Computed values

Calculations on non-crystalline Si0.52Mg0.31B0.17O1.11N0.33 with r2SCAN (remark: a learned potential made the glass) yield a static k value of 6.400.
Calculations on amorphous Si62Al19Ba10Y9 oxynitride with 47% N with r2SCAN (remark: a learned potential made the glass) yield a static k value of 8.888.
With r2SCAN, we obtain for non-crystalline SiO2-Y2O3-B2O3 (molar ratio 73.4:19:7.6) (remark: a learned potential made the glass) a static k value of 7.802.
With r2SCAN, we obtain for non-crystalline Al0.55Si0.38Y0.07O1.27N0.28 (remark: a learned potential made the glass) a static k value of 7.805.